Electrons as charge carriers in monoclinic Y4N2SeS2 (space group C2/m, monoclinic) was studied in r2SCAN with spin–orbit coupling, where its thermoelectric power (TEP) at 900 K with doping of 1e+18 per cubic centimetre equals -672 μV K⁻¹, its thermoelectric power (TEP) at 900 K with doping of 1e+19 per cubic centimetre equals -474 μV K⁻¹, its thermoelectric power (TEP) at 900 K with doping of 1e+20 per cubic centimetre equals -276 μV K⁻¹ and its thermoelectric power (TEP) at 900 K with doping of 1e+21 per cubic centimetre equals -84 μV K⁻¹.
Within r2SCAN with spin–orbit coupling, electrons as charge carriers in monoclinic Cu2ZrTe3 (space group C2/m, monoclinic) (remark: The undoped crystal's own electrons and holes change the coefficient by 10 μV/K or more up to 10²⁰ per cm³ at 300 K, up to 10²⁰ at 600 K and up to 10²⁰ at 900 K, and the second set's often at heavier doping and lower temperature too. Those values hang on the overlap, and on giving electrons and holes the same relaxation time. r2SCAN can close a real gap. HSE06 gives these bands a gap of 0.19 eV) is found to have a thermoelectric power (TEP) at 900 K with doping of 1e+18 per cubic centimetre of -11 μV K⁻¹, a thermoelectric power (TEP) at 900 K with doping of 1e+19 per cubic centimetre of -16 μV K⁻¹, a thermoelectric power (TEP) at 900 K with doping of 1e+20 per cubic centimetre of -58 μV K⁻¹ and a thermoelectric power (TEP) at 900 K with doping of 1e+21 per cubic centimetre of -65 μV K⁻¹.